r2SCAN meta-GGA predicts that the (1 1 0) surface plane of tetragonal Ag2MnSiS4 (I-4, no. 82) has a γ_surf of 0.59 J/m2. Ziman's formula (on r²SCAN's electron-phonon coupling, with PBEsol's spin-orbit correction) gives ScHfRh2 (Fm-3m) a phonon-limited TCR at room temperature of 0.350 % per K. r²SCAN+U gives triclinic rubidium copper vanadium oxide RbCu5V3O13 (P-1, no. 2) a mass per unit volume of 4.73 g/cm^3 and an energy above the convex hull of competing phases of 8 meV/atom. Boltzmann equation in the hybrid HSE06 gives BaZn2O3 (Cmc21) (temperature: 300) an average κL at room temperature (HSE06, BTE) of 3.40 W/(m K), a lowest directional lattice thermal conductivity at room temperature from the Boltzmann transport equation with HSE06 of 2.77 W/(m K), a κL,max/κL,min at room temperature (HSE06, BTE) of 1.42, a mean relative phonon linewidth at room temperature (BTE, HSE06) of 2.55 % and a fractional contribution of the wave-like channel to κph at room temperature (BTE, HSE06 force constants) of 6.64 %.